Calculated properties

## Al(N(CH3)2)(CH3) adsorbed on Al-terminated D023-ZrAl3(110)
rev-vdW-DF2 results
shortest Al–Zr bond length between adsorbate and surface: 2.84 Å
d_min(Al_ads-Al_surf): 2.86 Å
shortest N–Al bond length between adsorbate and surface: 2.00 Å
Al–C bond distance in the adsorbate: 1.98 Å
Al–N bond distance in the adsorbate: 2.00 Å
C–N bond distance in the adsorbate: 1.48 Å